Calculated properties

Formula; Space group; Theory; Result
orthorhombic ZnAlF5·2H2O; Imma; r2SCAN+D4; "mass density 3.11 g/cm3; energy relative to the most stable decomposition products -6 meV atom⁻¹"
rhombohedral ZnIn4P4S; R3m; Boltzmann equation in the hybrid HSE06; "HSE06 BTE fraction of phonon thermal conductivity arising from intermode tunneling at 300 K 0.93 %; highest-to-lowest directional ratio of lattice thermal conductivity κl at 300 K obtained by solving the BTE with HSE06 1.05; min. principal κL (300 K, BTE, HSE06) 10.65 W/(m K); average phonon linewidth-to-frequency ratio at 300 K from the Boltzmann transport equation with HSE06 1.52 %; orientationally averaged κph at T = 300 K from the BTE with HSE06 force constants 10.84 W/(m K); orientation-averaged phonon thermal conductivity at 300 K for a crystallite size of 20 nm, calculated with the HSE06 hybrid functional 2.28 W/(m K)"